A Si_N center (next to 3 Ge and 1 Sn) in SnGe2N4 in Imma (1 of 16 replaced) was studied in r2SCAN meta-GGA, where its calculated maximum gap around the Fermi energy equals 0.321 eV and its calculated E_LUMO − E_HOMO equals 0.000 eV.
A neutral V_O center in Sn3MgO4 in I4mm (cell size N_atoms = 32) was studied in r2SCAN+rVV10, where its calculated maximum gap around the Fermi energy equals 0.674 eV and its calculated E_LUMO − E_HOMO equals 0.674 eV.
Within DFT (PBEsol), ordered Ge0.4Si0.6 in P-1 is found to have a calculated maximum gap around the Fermi energy of 0.375 eV and a calculated E_LUMO − E_HOMO of 0.375 eV.
ordered Ga0.5Al0.5N in P3m1 was studied in PBE0, where its calculated maximum gap around the Fermi energy equals 4.831 eV and its calculated E_LUMO − E_HOMO equals 4.831 eV.
Within r2SCAN meta-GGA, a Cl_Se center in wurtzite ZnSe in P6_3mc (1 of 18 replaced) is found to have a calculated maximum gap around the Fermi energy of 1.819 eV and a calculated E_LUMO − E_HOMO of 0.000 eV. Measurements on undoped ZnSe (wurtzite, P63mc) find a band gap of 2.8 eV (0 K, direct).
An I_Se center in B1 PbSe (1 of 16 replaced) was studied in r2SCAN+rVV10, where its calculated maximum gap around the Fermi energy equals 0.525 eV and its calculated E_LUMO − E_HOMO equals 0.000 eV. Experimentally, undoped PbSe (cubic, Fm-3m) has a band gap of 0.28 eV.
Within HSE06@PBE, a neutral O_i center in Al2InN3 in P3m1 (cell size N_atoms = 36) is found to have a calculated maximum gap around the Fermi energy of 1.781 eV and a calculated E_LUMO − E_HOMO of 1.781 eV.
ordered Mg0.4Hg0.6S0.2Te0.8 in Cm was studied in DFT (PBE), where its calculated maximum gap around the Fermi energy equals 0.230 eV and its calculated E_LUMO − E_HOMO equals 0.230 eV.
Within r2SCAN meta-GGA, Si8CGe7 in P1 is found to have a calculated maximum gap around the Fermi energy of 0.601 eV and a calculated E_LUMO − E_HOMO of 0.601 eV.
ordered W0.25Mo0.75O3 in Pm was studied in rVV10, where its calculated maximum gap around the Fermi energy equals 1.444 eV and its calculated E_LUMO − E_HOMO equals 1.444 eV.
Within r2SCAN meta-GGA, a neutral Si_Hf center (site 1 of 2) in ordered HfSn0.5Si0.5O4 in Cmm2 (cell size N_atoms = 24) is found to have a calculated maximum gap around the Fermi energy of 2.949 eV and a calculated E_LUMO − E_HOMO of 2.949 eV.
Within r2SCAN meta-GGA, InCu2ScO4 in P-3m1 is found to have a calculated maximum gap around the Fermi energy of 1.059 eV and a calculated E_LUMO − E_HOMO of 1.059 eV.